First-principles data

formula; symmetry; system; method; remark; result
Au₃Cu; -; (111)-oriented slab, approximately 9 Å thick, with Hg on the outermost Au sites; GGA-PBE; doubtful; DOS near E_F (about ±0.2 eV) 0.256 states/eV per atom
ZnIn₂; I4/mcm; (101) surface, film 4.4 angstroms in thickness; GGA-PBE; -; DOS near E_F (about ±0.2 eV) 0.605 states/eV per atom
delta-hafnium nitride; -; -; WC; -; "DOS near E_F (about ±0.2 eV) 0.311 states/eV per atom; ⟨v_F⟩ 10.76 10⁵ m/s"
ordered NiGe₀.₅Si₀.₅; P2₁/m; -; r²SCAN; -; DOS near E_F (about ±0.2 eV) 0.296 states/eV per atom
PtPd₂Hg; C2/m; (010) surface, film 5.8 angstroms in thickness; vdW-DF-C09; -; DOS near E_F (about ±0.2 eV) 1.239 states/eV per atom
CeNi2B2C; I4/mmm; (100) surface, 3.6 Å film; r²SCAN; -; DOS near E_F (about ±0.2 eV) 1.466 states/eV per atom
CdSnAs₂ (cadmium tin arsenide); R3̄m; -; GGA-PBEsol; -; "DOS near E_F (about ±0.2 eV) 0.546 states/eV per atom; ⟨v_F⟩ 7.866 10⁵ m/s"
NaPd₃; I4/mmm; (100) surface, film 7.9 angstroms in thickness; GGA-PBE; doubtful; DOS near E_F (about ±0.2 eV) 0.884 states/eV per atom
PtSeTe; P3m1; -; LDA; -; DOS near E_F (about ±0.2 eV) 0.351 states/eV per atom
TiZr₂N₃; P3̄m1; -; GGA-PBE; -; DOS near E_F (about ±0.2 eV) 0.357 states/eV per atom
AuGe₂; Fm3̄m; (311) surface, film 7.5 angstroms in thickness; LDA; -; DOS near E_F (about ±0.2 eV) 0.346 states/eV per atom
beta-brass (CuZn); -; -; r2SCAN+D3(BJ); -; "DOS near E_F (about ±0.2 eV) 0.241 states/eV per atom; ⟨v_F⟩ 13.34 10⁵ m/s"
IrPd₂NiGe₂; P4̄m2; (001) surface, film 12.9 angstroms in thickness; GGA-PBE; -; DOS near E_F (about ±0.2 eV) 0.480 states/eV per atom
CoNiAl2; P4/mmm; (110) surface, 8.2 Å film; GGA-PBEsol; -; "DOS near E_F (about ±0.2 eV) 0.563 states/eV per atom; spin polarization around the Fermi energy 5.49 %; largest atomic spin magnetic moment 0.299 μ_B"
B1 zirconium nitride; -; (110) surface, film 9.7 angstroms in thickness; LDA; -; DOS near E_F (about ±0.2 eV) 0.354 states/eV per atom
HfZrCN; Pmn21; (100) surface, 6.4 Å film; GGA-PBE; -; DOS near E_F (about ±0.2 eV) 0.527 states/eV per atom
WCr₂P₃; P6̄m2; (112̄0) surface, film 9.3 angstroms in thickness; r²SCAN; doubtful; DOS near E_F (about ±0.2 eV) 0.865 states/eV per atom
CoNiSi₄; P4/mmm; (101) surface, film 6.2 angstroms in thickness; GGA-PBE; doubtful; DOS near E_F (about ±0.2 eV) 0.223 states/eV per atom
WC-type niobium nitride; -; (112̄0) surface, film 11.8 angstroms in thickness; RPBE; -; DOS near E_F (about ±0.2 eV) 0.423 states/eV per atom
Pb₃C₂Ge; P3m1; (112̄0) surface, film 6.0 angstroms in thickness; r²SCAN; -; DOS near E_F (about ±0.2 eV) 0.187 states/eV per atom
CaPd2As2; I4/mmm; -; LDA; -; DOS near E_F (about ±0.2 eV) 0.362 states/eV per atom
TiTaC₂; R3̄m; (112̄0) surface, film 9.3 angstroms in thickness; GGA-PBEsol; -; DOS near E_F (about ±0.2 eV) 0.376 states/eV per atom
L12 TaCo₃; Pm3̄m; (111) surface, film 6.3 angstroms in thickness; GGA-PBE; -; DOS near E_F (about ±0.2 eV) 1.795 states/eV per atom
ordered Ta₀.₅Nb₀.₅Ru; P4/mmm; (110) surface, film 6.5 angstroms in thickness; GGA-PBE; -; DOS near E_F (about ±0.2 eV) 0.847 states/eV per atom